Relaxed structures from a DFT study of the aqueous equilibrium [Ce(C2H5NO2)(OH)(H2O)5]³⁺ + C2H4NO2⁻ ⇌ [Ce(C2H5NO2)2(OH)2(H2O)4]²⁺; ligand, in any protonation state: glycinate

They can include metastable forms and fragments. Learned potentials proposed many of the starting structures.

A dissolved species (4 C, 1 Ce, 16 H, 2 N and 8 O atoms, charge +2, singlet), relaxed in B3LYP-D4 in a continuum of water:
31
pbc="F F F"
Ce 2.04 0.915 0.569
N -2.557 0.48 -1.683
C -2.759 0.853 -0.259
C -1.448 0.983 0.509
O -0.378 0.65 -0.099
O -1.528 1.405 1.678
H -1.953 1.153 -2.174
H -3.457 0.45 -2.182
H -3.296 1.81 -0.228
H -3.384 0.084 0.214
N 0.12 -2.164 -0.609
C -0.093 -2.761 0.732
C 0.723 -2.065 1.823
O 1.611 -1.228 1.442
O 0.489 -2.379 2.997
H -0.413 -2.669 -1.328
H 1.112 -2.169 -0.886
H 0.195 -3.821 0.693
H -1.161 -2.698 0.973
O 1.616 3.021 -0.765
O 3.811 1.122 1.003
O 0.927 1.855 2.6
O 2.447 -0.36 -1.61
H -2.122 -0.448 -1.782
H -0.177 -1.168 -0.616
H 2.342 3.499 -1.198
H 0.874 3.04 -1.391
H -0.043 1.697 2.415
H 1.123 1.434 3.452
H 3.371 -0.461 -1.891
H 1.967 -0.061 -2.399

A dissolved species (4 C, 1 Ce, 18 H, 2 N and 9 O atoms, charge +2, singlet), relaxed in B3LYP-D4 in a continuum of water:
34
pbc="F F F"
Ce 0.798 -0.827 -1.345
N 0.928 0.939 3.159
C 1.585 1.51 1.955
C 0.544 1.697 0.85
O 0.894 1.389 -0.33
O -0.574 2.139 1.187
H 0.57 -0.005 2.936
H 1.581 0.862 3.95
H 2.385 0.831 1.646
H 2.014 2.487 2.222
N -3 1.492 0.052
C -3.102 1.637 -1.42
C -2.165 0.687 -2.165
O -1.48 -0.114 -1.444
O -2.143 0.76 -3.402
H -2.039 1.741 0.41
H -3.2 0.528 0.346
H -2.852 2.674 -1.684
H -4.138 1.442 -1.727
O 1.259 -0.305 -3.043
O -0.75 -2.892 -1.475
O 0.314 -1.293 1.28
O 3.187 -0.61 -0.368
O 2.108 -3.008 -1.807
H 0.131 1.518 3.46
H -3.677 2.105 0.525
H -0.422 -3.738 -1.13
H -1.631 -2.773 -1.086
H 0.826 -2.073 1.551
H -0.615 -1.566 1.366
H 3.525 0.3 -0.352
H 3.86 -1.127 -0.838
H 2.321 -3.545 -1.027
H 2.957 -2.863 -2.254

A dissolved species (4 C, 1 Ce, 18 H, 2 N and 9 O atoms, charge +2, singlet), relaxed in B3LYP-D4 in a continuum of water:
34
pbc="F F F"
Ce -0.674 -0.143 -1.036
N 2.494 -0.501 2.585
C 1.22 -0.916 3.227
C 0.063 -0.929 2.237
O -1.074 -1.175 2.674
O 0.358 -0.694 1.019
H 3.27 -0.527 3.261
H 2.742 -1.117 1.799
H 1.354 -1.923 3.646
H 1 -0.22 4.047
N 0.915 1.796 -0.44
C 0.254 3.101 -0.509
C -1.232 2.964 -0.199
O -1.919 3.95 0.077
O -1.702 1.757 -0.279
H 1.75 1.771 -1.028
H 1.217 1.592 0.515
H 0.327 3.493 -1.536
H 0.703 3.849 0.164
O 1.672 -1.003 -1.425
O -2.542 -1.043 0.442
O -0.157 0.583 -2.92
O -2.855 -0.276 -2.346
O -0.873 -2.579 -1.673
H 2.439 0.457 2.212
H 1.945 -1.738 -0.853
H 1.899 -1.27 -2.33
H -2.849 -1.927 0.185
H -2.126 -1.151 1.343
H 0.675 0.921 -3.288
H -2.774 -0.591 -3.261
H -3.591 -0.774 -1.958
H -0.2 -2.896 -2.299
H -1.728 -2.839 -2.054

A dissolved species (4 C, 1 Ce, 14 H, 2 N and 7 O atoms, charge +2, singlet), relaxed in B3LYP-D4 in a continuum of water:
28
pbc="F F F"
Ce 2.163 0.194 1.03
N -2.656 -1.664 -0.289
C -1.448 -2.378 0.197
C -0.301 -1.422 0.46
O 0.791 -1.916 0.863
O -0.455 -0.186 0.272
H -2.988 -0.968 0.394
H -3.426 -2.325 -0.459
H -1.704 -2.911 1.123
H -1.148 -3.115 -0.561
N -0.906 1.467 -2.096
C 0.348 0.961 -2.716
C 1.418 0.872 -1.638
O 1.498 1.813 -0.794
O 2.123 -0.167 -1.54
H -1.164 0.876 -1.283
H -0.794 2.431 -1.752
H 0.15 -0.026 -3.148
H 0.656 1.659 -3.507
O 1.927 -0.469 3.464
O 3.979 0.316 1.195
O 1.211 2.263 2.144
H -2.475 -1.164 -1.17
H -1.685 1.462 -2.768
H 2.495 -0.02 4.111
H 1.036 -0.465 3.85
H 0.788 2.122 3.007
H 0.567 2.761 1.614

A dissolved species (4 C, 1 Ce, 20 H, 2 N and 10 O atoms, charge +2, singlet), relaxed in B3LYP-D4 in a continuum of water:
37
pbc="F F F"
Ce -1.779 -0.607 -0.212
N 1.42 1.411 -2.456
C 2.232 0.533 -1.58
C 1.437 -0.676 -1.112
O 0.238 -0.781 -1.524
O 1.994 -1.471 -0.324
H 0.526 1.684 -1.979
H 1.17 0.94 -3.336
H 2.539 1.112 -0.698
H 3.133 0.212 -2.119
N 2.355 -0.335 2.307
C 1.835 1.055 2.315
C 0.412 1.131 1.779
O -0.123 0.037 1.422
O -0.127 2.256 1.7
H 2.318 -0.756 1.353
H 1.808 -0.945 2.929
H 1.871 1.445 3.342
H 2.487 1.673 1.683
O -2.242 -2.619 -1.733
O -0.927 1.859 -0.967
O -2.766 1.207 1.351
O -3.041 -1.75 1.039
O -0.364 -2.74 0.478
O -3.226 0.133 -1.58
H 1.936 2.266 -2.7
H 3.331 -0.36 2.63
H -2.126 -2.439 -2.68
H -1.606 -3.323 -1.523
H -1.658 2.386 -1.326
H -0.684 2.283 -0.116
H -2.002 1.781 1.577
H -3.401 1.784 0.898
H -3.035 -2.719 1.089
H -0.412 -2.901 1.433
H 0.566 -2.465 0.301
H -4.092 -0.299 -1.662

A dissolved species (4 C, 1 Ce, 18 H, 2 N and 9 O atoms, charge +2, singlet), relaxed in B3LYP-D4 in a continuum of water:
34
pbc="F F F"
Ce -0.773 -0.024 0.289
N 0.202 2.37 -3.895
C 0.561 0.96 -4.195
C 0.343 0.048 -2.995
O 0.579 -1.167 -3.151
O -0.062 0.597 -1.923
H 0.374 2.973 -4.71
H -0.792 2.463 -3.642
H -0.054 0.617 -5.038
H 1.618 0.928 -4.495
N 1.318 -0.778 3.472
C 1.119 -2.238 3.299
C -0.148 -2.584 2.518
O -0.802 -1.613 1.994
O -0.46 -3.777 2.434
H 0.55 -0.353 4.008
H 2.189 -0.591 3.984
H 1.083 -2.715 4.287
H 1.985 -2.638 2.753
O 1.262 0.301 0.937
O -1.004 2.487 -0.053
O -2.739 -0.32 -0.407
O -1.737 1.1 2.374
O -0.15 -2.177 -0.807
H 0.751 2.742 -3.107
H 1.69 1.145 0.716
H 1.369 -0.286 2.538
H -1.82 2.9 0.272
H -0.952 2.709 -0.997
H -3.247 -1.093 -0.108
H -1.516 0.61 3.183
H -1.486 2.021 2.549
H 0.557 -2.676 -0.368
H 0.19 -1.941 -1.718

A dissolved species with 12 outer waters (4 C, 1 Ce, 44 H, 2 N and 22 O atoms, charge +2, singlet), relaxed in B3LYP-D4 in a continuum of water:
73
pbc="F F F"
Ce -1.902 -0.888 0.517
N 1.041 1.8 -1.538
C 1.994 0.96 -0.787
C 1.385 -0.372 -0.375
O 0.225 -0.659 -0.801
O 2.058 -1.096 0.401
H 0.078 1.72 -1.143
H 0.971 1.556 -2.54
H 2.294 1.492 0.125
H 2.896 0.788 -1.391
N 2.152 0.173 3.095
C 1.43 1.462 3.001
C 0.039 1.29 2.411
O -0.32 0.12 2.106
O -0.661 2.323 2.242
H 2.108 -0.341 2.196
H 1.75 -0.436 3.817
H 1.362 1.913 4
H 2.006 2.139 2.356
O -2.168 -2.72 -1.153
O -1.503 1.655 -0.304
O -3.089 0.791 2.178
O -2.818 -2.196 1.873
O -0.048 -2.692 1.147
O -3.63 -0.332 -0.536
H 1.279 2.811 -1.486
H 3.171 0.323 3.306
H -2.279 -2.463 -2.102
H -1.582 -3.508 -1.113
H -2.287 2.065 -0.699
H -1.333 2.135 0.536
H -2.446 1.519 2.305
H -3.857 1.198 1.748
H -2.336 -2.82 2.461
H -0.164 -3.049 2.054
H 0.827 -2.247 1.07
H -3.544 0.146 -1.395
O -1.438 -6.231 1.749
H -0.854 -6.977 1.957
H -1.081 -5.851 0.912
O 0.125 -0.937 -3.632
H 0.174 -0.87 -2.656
H 0.096 -0.003 -3.935
O 0.095 1.758 -4.316
H 0.649 2.116 -5.025
H -0.405 2.53 -3.945
O -2.407 -1.759 -3.69
H -1.446 -1.516 -3.804
H -2.651 -2.296 -4.458
O 0.442 4.705 1.41
H -0.156 5.408 1.706
H 0.057 3.871 1.769
O 0.848 4.591 -1.276
H 0.68 4.685 -0.301
H 1.442 5.317 -1.517
O -1.153 -3.979 3.271
H -1.248 -4.868 2.843
H -1.039 -4.136 4.22
O -0.508 -4.808 -0.449
H -0.158 -4.074 0.119
H 0.242 -5.119 -0.979
O 4.789 -0.703 0.75
H 5.1 -0.154 0.015
H 3.822 -0.816 0.593
O -1.147 3.87 -3.091
H -1.937 3.61 -2.592
H -0.507 4.186 -2.412
O -3.252 0.809 -3.066
H -2.436 1.332 -3.095
H -2.993 -0.076 -3.414
O 4.919 0.42 3.241
H 4.986 0.073 2.316
H 5.251 1.33 3.199

A dissolved species with 12 outer waters (4 C, 1 Ce, 44 H, 2 N and 22 O atoms, charge +2, singlet), relaxed in B3LYP-D4 in a continuum of water:
73
pbc="F F F"
Ce -1.019 -0.014 0.052
N 2.489 1.58 -1.956
C 3.22 0.745 -0.978
C 2.313 -0.32 -0.383
O 1.143 -0.416 -0.863
O 2.755 -1.029 0.551
H 1.62 1.977 -1.522
H 2.171 1.035 -2.792
H 3.595 1.384 -0.167
H 4.08 0.268 -1.468
N 2.339 0.048 3.306
C 2.145 1.511 3.16
C 1.044 1.839 2.158
O 0.298 0.873 1.805
O 0.942 3.013 1.754
H 2.582 -0.381 2.396
H 1.482 -0.437 3.655
H 1.88 1.933 4.14
H 3.09 1.962 2.83
O -1.364 -2.077 -1.301
O 0.065 2.321 -0.752
O -2.299 1.991 1.048
O -2.489 -0.937 1.237
O 0.235 -1.981 1.354
O -2.212 0.572 -1.716
H 3.077 2.353 -2.285
H 3.104 -0.15 3.962
H -0.826 -2.105 -2.137
H -1.19 -2.925 -0.832
H -0.407 2.982 -1.314
H 0.293 2.772 0.094
H -1.654 2.609 1.425
H -2.737 2.482 0.304
H -2.577 -1.869 1.567
H 0.124 -1.791 2.322
H 1.182 -1.811 1.157
H -2.827 -0.115 -2.019
O 0.073 -2.189 -3.591
H 0.762 -2.866 -3.513
H 0.557 -1.35 -3.79
O -0.052 -1.343 3.997
H -0.841 -0.746 3.983
H -0.387 -2.186 4.373
O -1.366 -3.692 4.702
H -1.928 -3.646 5.492
H -0.881 -4.528 4.792
O -1.044 1.628 -3.919
H -1.483 1.192 -3.14
H -1.654 1.498 -4.681
O -0.831 -4.213 0.357
H -0.26 -4.976 0.185
H -0.269 -3.528 0.802
O -2.768 -3.493 2.22
H -2.32 -3.565 3.09
H -2.167 -3.954 1.596
O 5.378 -0.654 1.447
H 5.586 -1.434 1.983
H 4.467 -0.815 1.116
O -2.354 0.131 3.782
H -2.478 -0.15 2.843
H -2.238 1.092 3.736
O -1.167 3.973 -2.568
H -0.675 4.724 -2.93
H -1.099 3.242 -3.235
O -3.435 2.943 -1.228
H -2.798 3.556 -1.646
H -3.101 2.056 -1.517
O 1.254 0.248 -4.117
H 0.415 0.788 -4.124
H 1.629 0.332 -5.007
O -2.772 1.256 -6.045
H -3.013 2.08 -6.496
H -2.404 0.694 -6.745

A dissolved species with 12 outer waters (4 C, 1 Ce, 40 H, 2 N and 20 O atoms, charge +2, singlet), relaxed in B3LYP-D4 in a continuum of water:
67
pbc="F F F"
Ce 1.347 1.155 2.86
N -2.653 1.177 -0.279
C -3.048 1.726 1.038
C -2.016 1.413 2.118
O -0.866 1.038 1.718
O -2.353 1.593 3.304
H -1.628 1.198 -0.367
H -3.033 1.743 -1.078
H -3.111 2.82 0.951
H -4.035 1.339 1.317
N -0.066 -1.498 0.451
C -0.633 -2.347 1.526
C -0.119 -1.958 2.912
O 0.906 -1.184 2.954
O -0.697 -2.431 3.895
H -0.443 -1.752 -0.471
H 0.957 -1.575 0.398
H -0.356 -3.392 1.329
H -1.726 -2.258 1.495
O 0.634 3.579 3.061
O 3.029 1.185 3.608
O -0.215 1.167 4.859
O 2.031 1.35 0.473
H -2.946 0.199 -0.39
H -0.301 -0.505 0.625
H 0.748 3.923 2.131
H -0.309 3.674 3.268
H -1.098 1.291 4.411
H -0.263 0.308 5.309
H 2.882 0.879 0.278
H 1.431 1.133 -0.28
O -3.148 2.799 -2.457
H -3.975 3.236 -2.712
H -2.888 2.216 -3.219
O -0.538 3.514 -1.543
H -0.217 2.592 -1.628
H -1.476 3.473 -1.819
O 3.277 -2.179 1.771
H 2.488 -1.8 2.207
H 3.643 -1.452 1.224
O 1.227 4.135 0.507
H 0.493 4.046 -0.142
H 1.705 3.285 0.425
O -0.033 -4.642 -1.132
H -0.003 -5.592 -1.329
H -0.868 -4.512 -0.656
O 0.528 0.87 -1.773
H -0.205 0.246 -2.003
H 0.958 1.083 -2.615
O 4.148 -0.225 -0.089
H 5.045 0.076 -0.3
H 3.781 -0.622 -0.914
O -1.382 -0.898 -2.572
H -2.121 -1.274 -2.07
H -0.827 -1.672 -2.872
O 2.546 -1.384 -2.046
H 1.851 -0.752 -1.786
H 2.462 -2.164 -1.433
O 2.485 -3.565 -0.465
H 1.584 -3.947 -0.461
H 2.664 -3.193 0.431
O -2.184 1.08 -4.316
H -2.795 0.73 -4.981
H -1.926 0.305 -3.762
O 0.309 -2.864 -3.275
H 0.198 -3.534 -2.564
H 1.146 -2.409 -3.054

A dissolved species with 12 outer waters (4 C, 1 Ce, 40 H, 2 N and 20 O atoms, charge +2, singlet), relaxed in B3LYP-D4 in a continuum of water:
67
pbc="F F F"
Ce 1.783 1.386 1.733
N -3.294 1.075 0.136
C -3.063 1.734 1.444
C -1.713 1.391 2.071
O -0.725 1.17 1.294
O -1.656 1.387 3.318
H -2.554 1.316 -0.553
H -4.189 1.388 -0.26
H -3.093 2.824 1.298
H -3.87 1.447 2.126
N -0.197 -1.214 -0.448
C -0.265 -2.197 0.66
C 0.566 -1.74 1.852
O 1.601 -1.039 1.576
O 0.216 -2.063 3
H -0.697 -1.59 -1.285
H 0.776 -1.025 -0.719
H 0.134 -3.155 0.298
H -1.312 -2.335 0.942
O 1.535 3.847 1.449
O 3.549 1.408 2.23
O 0.843 0.706 3.989
O 2.449 1.42 -0.667
H -3.36 0.037 0.27
H -0.611 -0.318 -0.155
H 2.269 4.099 0.835
H 0.704 4.143 0.99
H -0.114 0.964 3.878
H 0.823 -0.27 4.004
H 3.165 0.789 -0.95
H 1.816 1.439 -1.428
O 0.892 1.262 -2.919
H 1.29 0.389 -3.193
H 1.167 1.898 -3.597
O -3.714 -1.574 0.975
H -4.667 -1.594 1.153
H -3.284 -1.578 1.873
O 1.367 -3.363 -2.358
H 1.628 -4.188 -2.795
H 0.384 -3.328 -2.411
O -1.335 -2.805 -2.422
H -1.742 -2.546 -3.262
H -2.062 -3.187 -1.86
O -0.701 4.629 0.114
H -0.835 3.898 -0.534
H -0.543 5.423 -0.419
O 3.156 -2.522 -0.309
H 2.668 -2.021 0.376
H 2.47 -2.833 -0.939
O 4.184 -0.408 -1.593
H 3.938 -1.235 -1.094
H 5.15 -0.342 -1.57
O -2.5 -1.52 3.419
H -2.41 -0.576 3.638
H -1.571 -1.82 3.302
O 3.537 4.006 -0.417
H 3.35 4.544 -1.201
H 3.239 3.098 -0.65
O -3.244 -3.693 -0.738
H -2.959 -4.461 -0.22
H -3.383 -2.972 -0.076
O -1.032 2.236 -1.223
H -0.42 1.868 -1.899
H -0.693 1.892 -0.369
O 2.228 -0.985 -3.539
H 1.905 -1.839 -3.171
H 3.023 -0.778 -3.003
